DFT results

rev-vdW-DF2 gives the band of the bend of GaH bonded to three N (mixed with the antisymmetric Ga-N stretch of NH bonded to three Ga; skeletal bend at NH bonded to three Ga; one mode per cell) at the reacting site before the step H* + H* → H2(g) (at two bonded surface atoms (Ga-H and N-H)) on otherwise clean GaN(10-10) (1.3 nm² cell) a harmonic wavenumber of 618 cm-1. r²SCAN+rVV10//rev-vdW-DF2 predicts that the reaction Hf(HCl)(NH)Cl* → Hf(NH)Cl* + HCl* on Hf/N-terminated HfN(100) (remark: the same calculation in rev-vdW-DF2 missed its lab check; freeing the products takes more than this barrier; a reactant or product has no intact minimum; further bonds break past the saddle) has an activation barrier from the adsorbed reactant of 0.23 eV. harmonic transition-state theory on optB88-vdW//rev-vdW-DF2 predicts that the reaction Al(N(CH3)2)3I* → Al(N(CH3)2)2I* + N(CH3)2* on Al/Cu-terminated θ-CuAl2(101) (remark: the same calculation in rev-vdW-DF2 missed its lab check on barriers) has a log10 of the forward rate constant in s⁻¹ (200 °C) of 11.7, a log10 of the forward rate constant in s⁻¹ (300 °C) of 11.9, a log10 of the forward rate constant in s⁻¹ (400 °C) of 12.1 and a log10 of the backward rate constant in s⁻¹ (300 °C, per site at unit coverages) of 6.0. RPBE predicts that O at a vacancy of Pt near Pt on Al's site in trigonal Pt-Al compound Pt2Al3 in P-3m1 (replacing one 2d Al atom) (remark: not checked against measurements) has a formation energy relative to that of interstitial O next to a vacancy of Al, vacancy on the 2d Al site of -0.63 eV. r²SCAN with a full core hole gives an O atom (neighbours In at 2.04 Å (which has 4 O), Zn at 2.07 Å (4 O), In at 2.10 Å (6 O), In at 2.11 Å (6 O)) in amorphous indium gallium zinc oxide with an atomic ratio of In:Ga:Zn = 2:1:1 (defect-free, quenched sample 7, 1 eV broadening, energy scale calibrated to ZnO's measured peak) (remark: such values missed their lab check; a learned potential made the glass) an onset of the O K-edge absorption (where the cross-section reaches 0.25 Mb) of 531.68 eV, a centroid of the O K-edge absorption (over 528 to 548 eV) of 538.68 eV, a peak energy of the O K-edge absorption (1st of 3 peaks) of 533.2 eV, a peak energy of the O K-edge absorption (2nd of 3 peaks) of 536.6 eV and a peak energy of the O K-edge absorption (3rd of 3 peaks) of 545.1 eV. DD-PBE0 on HSE06 geometries predicts that Al on Zr's site next to Al on Zr's site in monoclinic ZrO2 in P21/c (charge -1, spin 1/2, about C1 symmetry, nucleus: Zr with 7 O at 2.03 to 2.33 Å, 2.22 Å from the atom with the most spin) (remark: this charge is never the stable one) has a quadrupole coupling eQVzz/h of ⁹¹Zr of 36.1 MHz and a net spin on the atom (in its Voronoi cell) of -0.006 electrons. r2SCAN predicts that the Pt_i defect in cubic gallium aluminum phosphide (Ga3AlP4) in P-43m (an ordered alloy) has a Bader charge of the Pt atom (defect charge +2) of -0.49 e, a Bader charge of the Pt atom (defect charge +1) of -0.61 e and a Bader charge of the Pt atom (defect charge 0) of -0.71 e. HSE06 on r²SCAN geometries gives an O atom (bonded to 4 Zn; 2.98 Å from the defect) at two interstitial H from a split H2 (charge 0; as one H on metal and a hydroxyl; the metals nearest to either H are Zn at 1.6 Å, Zn at 1.7 Å, Zn at 2.5 Å, Zn at 2.5 Å and In at 2.7 Å) in a-In-Zn-O (cation ratio In:Zn = 1:3) (remark: such values missed their lab check; a learned potential made the glass; includes a lasting rearrangement of the glass) a quadrupole coupling C_Q of ¹⁷O of -2.16 MHz. RPBE//rev-vdW-DF2 gives the reaction ZrHCp2Cl* → ZrCp2Cl* + H* on Al-terminated D023-ZrAl3(110) (remark: this method puts whole depositions too far uphill) a reaction energy (each species adsorbed separately) of 0.21 eV. r2SCAN predicts that interstitial F at the coincidence interface of tetragonal MoSi2(110) with Ru(0001) (one solute atom per 1.24 nm², matched at 7:19 surface cells, rotated by 4.2°, Ru strained by 1.6% and 1.3%) (remark: not checked against measurements; an idealized interface, with no sites tried inside the Ru; the conductor would break within itself first) has a free-surface segregation energy from an interstitial site in bulk MoSi2 (negative if bound) (solute on the MoSi2 fracture surface) of -6.26 eV. HSE06 predicts that interstitial H near the interface of HfO2/SiO2 on Si(110) (6.5 Å into the Si from interface 1, the upper (110) face of Si against SiO2, bonded to 2 Si at charge +1, bonded to 1 Si at charge -1) (remark: one site in one model) has a net spin moment (charge state 0) of 1 μB, a length of the H atom's shortest bond, to Si (charge state 0) of 1.611 Å, an intrinsic atomic orbital (IAO) charge of the H atom (charge state 0) of -0.11 e and a largest Hirshfeld spin of one atom, on Si (charge state 0) of 0.20 μB. r²SCAN on HSE06 geometries gives the C_N–Hf_Al complex in wurtzite AlN in P63mc (charge +1, spin 1/2, about C3v symmetry) a net spin on all the Al atoms of 0.02 electrons, a net spin on all the C atoms of 0.63 electrons, a net spin on all the Hf atoms of 0.13 electrons and a net spin on all the N atoms of 0.22 electrons.